Computed values

rhombohedral Mg2Pt3Ge2 in #160 / r²SCAN / electrons per atom (filled shells, Pt 5d): 9.2 / band centre from the Fermi level (filled shells, Pt 5d): -3.96 eV / electrons per atom (filled shells, Ge 4s): 1.6 / band centre from the Fermi level (filled shells, Ge 4s): -9.18 eV / electrons per atom (filled shells, Ge 4p): 3.1 / band centre from the Fermi level (filled shells, Ge 4p): -4.32 eV
orthorhombic Cs2SrPbSb2 in #72 / r2SCAN+rVV10 / electrons per atom (filled shells, Cs 5p): 6.0 / band centre from the valence band top (filled shells, Cs 5p): -10.15 eV / electrons per atom (filled shells, Pb 6s): 1.9 / band centre from the valence band top (filled shells, Pb 6s): -8.15 eV / electrons per atom (filled shells, Pb 6p): 2.2 / electrons per atom (filled shells, Sb 5s): 1.8
La12Fe6In in Im-3 / r²SCAN / electrons per atom (filled shells, La 5d): 2.3 / band centre from the Fermi level (filled shells, La 5d): -1.39 eV / electrons per atom (filled shells, La 4f): 0.1 / band centre from the Fermi level (filled shells, La 4f): -1.07 eV / electrons per atom (filled shells, Fe 3d): 6.8 / band centre from the Fermi level (filled shells, Fe 3d): -2.23 eV
tetragonal Y2TaRh4Ge3 in #115 / r²SCAN / electrons per atom (filled shells, Y 4d): 1.9 / band centre from the Fermi level (filled shells, Y 4d): -2.57 eV / electrons per atom (filled shells, Ta 5d): 3.9 / band centre from the Fermi level (filled shells, Ta 5d): -2.86 eV / electrons per atom (filled shells, Rh 4d): 8.3 / band centre from the Fermi level (filled shells, Rh 4d): -3.11 eV
cubic Y4Rh7Sn6 in #229 / r²SCAN / electrons per atom (filled shells, Y 4d): 2.0 / band centre from the Fermi level (filled shells, Y 4d): -2.63 eV / electrons per atom (filled shells, Rh 4d): 8.4 / band centre from the Fermi level (filled shells, Rh 4d): -2.34 eV / electrons per atom (filled shells, Sn 5s): 1.3 / band centre from the Fermi level (filled shells, Sn 5s): -7.92 eV
orthorhombic Cu5Si2 in #63 / r²SCAN / electrons per atom (filled shells, Cu 3d): 9.7 / band centre from the Fermi level (filled shells, Cu 3d): -3.60 eV / electrons per atom (filled shells, Si 3p): 3.2 / band centre from the Fermi level (filled shells, Si 3p): -3.92 eV
orthorhombic KAg2Br3 in #59 / r2SCAN+rVV10 / electrons per atom (filled shells, K 3p): 6.0 / band centre from the valence band top (filled shells, K 3p): -13.05 eV / electrons per atom (filled shells, Ag 4d): 9.9 / band centre from the valence band top (filled shells, Ag 4d): -2.41 eV / electrons per atom (filled shells, Br 4p): 5.6 / band centre from the valence band top (filled shells, Br 4p): -2.61 eV
orthorhombic Ga3I2Br in #63 / r2SCAN+rVV10 / electrons per atom (filled shells, Ga 4s): 1.4 / band centre from the valence band top (filled shells, Ga 4s): -5.58 eV / electrons per atom (filled shells, Ga 4p): 1.6 / electrons per atom (filled shells, I 5p): 5.1 / band centre from the valence band top (filled shells, I 5p): -2.82 eV / electrons per atom (filled shells, Br 4p): 5.2
triclinic C11H24BrNO2 in #2 / r2SCAN+rVV10 / electrons per atom (filled shells, N 2p): 2.6 / band centre from the valence band top (filled shells, N 2p): -6.26 eV / electrons per atom (filled shells, Br 4p): 5.7 / band centre from the valence band top (filled shells, Br 4p): -0.16 eV
monoclinic Ba8In8O19 in #8 / r²SCAN / electrons per atom (filled shells, O 2p): 5.1 / band centre from the valence band top (filled shells, O 2p): -1.88 eV
tetragonal Ni5RhPt4 in #123 / r²SCAN / electrons per atom (filled shells, Ni 3d): 8.7 / band centre from the Fermi level (filled shells, Ni 3d): -2.12 eV / electrons per atom (filled shells, Rh 4d): 8.3 / band centre from the Fermi level (filled shells, Rh 4d): -2.88 eV / electrons per atom (filled shells, Pt 5d): 9.0 / band centre from the Fermi level (filled shells, Pt 5d): -3.72 eV
trigonal SrMg2BiSb in #156 / r2SCAN+rVV10 / electrons per atom (filled shells, Bi 6s): 1.8 / band centre from the valence band top (filled shells, Bi 6s): -10.43 eV / electrons per atom (filled shells, Bi 6p): 5.0 / band centre from the valence band top (filled shells, Bi 6p): -1.80 eV / electrons per atom (filled shells, Sb 5s): 1.8 / band centre from the valence band top (filled shells, Sb 5s): -8.95 eV
trigonal CdZnTeSe in #156 / r2SCAN+rVV10 / electrons per atom (filled shells, Te 5p): 5.1 / band centre from the valence band top (filled shells, Te 5p): -2.36 eV / electrons per atom (filled shells, Se 4p): 5.1 / band centre from the valence band top (filled shells, Se 4p): -3.19 eV
tetragonal Au5SiSb in #123 / r²SCAN / electrons per atom (filled shells, Sb 5p): 3.5 / band centre from the Fermi level (filled shells, Sb 5p): -4.18 eV
monoclinic RbCdFeCl5 in #15 / r2SCAN+U+rVV10 / electrons per atom (filled shells, Rb 4p): 6.0 / band centre from the valence band top (filled shells, Rb 4p): -9.41 eV / electrons per atom (filled shells, Cd 4d): 10 / band centre from the valence band top (filled shells, Cd 4d): -7.58 eV / electrons per atom (filled shells, Fe 3d): 6.2 / band centre from the valence band top (filled shells, Fe 3d): -3.58 eV
K2MgPuCl6 in P21/c / r2SCAN+U / electrons per atom (filled shells, Cl 3p): 5.6 / band centre from the valence band top (filled shells, Cl 3p): -5.77 eV
SrMg14CoO16 in Pmmm / r2SCAN+U / electrons per atom (filled shells, Co 3d): 7.2 / band centre from the valence band top (filled shells, Co 3d): -2.49 eV / electrons per atom (filled shells, O 2p): 5.5 / band centre from the valence band top (filled shells, O 2p): -3.05 eV
monoclinic BiIrS in #14 / r²SCAN / electrons per atom (filled shells, S 3p): 4.4 / band centre from the valence band top (filled shells, S 3p): -4.77 eV
tetragonal NiRh4ZnGa2 in #123 / r²SCAN / electrons per atom (filled shells, Ni 3d): 8.6 / band centre from the Fermi level (filled shells, Ni 3d): -2.49 eV / electrons per atom (filled shells, Rh 4d): 8.5 / band centre from the Fermi level (filled shells, Rh 4d): -2.67 eV / electrons per atom (filled shells, Zn 3d): 10 / band centre from the Fermi level (filled shells, Zn 3d): -7.25 eV
orthorhombic YFe2Si3 in #63 / r²SCAN / electrons per atom (filled shells, Y 4d): 2.3 / band centre from the Fermi level (filled shells, Y 4d): -3.11 eV / electrons per atom (filled shells, Fe 3d): 7.1 / band centre from the Fermi level (filled shells, Fe 3d): -2.67 eV / electrons per atom (filled shells, Si 3p): 2.9 / band centre from the Fermi level (filled shells, Si 3p): -4.75 eV
trigonal La9Al3O2 in #164 / r²SCAN / electrons per atom (filled shells, O 2p): 4.6 / band centre from the Fermi level (filled shells, O 2p): -5.51 eV
tetragonal TlSmMo2O8 in #126 / r²SCAN / electrons per atom (filled shells, Tl 6s): 1.9 / band centre from the valence band top (filled shells, Tl 6s): -2.42 eV / electrons per atom (filled shells, Tl 6p): 0.4 / band centre from the valence band top (filled shells, Tl 6p): -2.61 eV / electrons per atom (filled shells, Sm 5d): 1.1 / band centre from the valence band top (filled shells, Sm 5d): -3.10 eV
Y6CN2 in C2/m / r2SCAN+rVV10 / electrons per atom (filled shells, Y 4d): 1.8 / band centre from the Fermi level (filled shells, Y 4d): -1.94 eV / electrons per atom (filled shells, C 2p): 3.3 / band centre from the Fermi level (filled shells, C 2p): -2.08 eV / electrons per atom (filled shells, N 2p): 4.1 / band centre from the Fermi level (filled shells, N 2p): -3.67 eV
monoclinic Sr3RuO6 in #14 / r²SCAN / electrons per atom (filled shells, Ru 4d): 5.4 / band centre from the Fermi level (filled shells, Ru 4d): -4.77 eV / electrons per atom (filled shells, O 2p): 5.1 / band centre from the Fermi level (filled shells, O 2p): -2.37 eV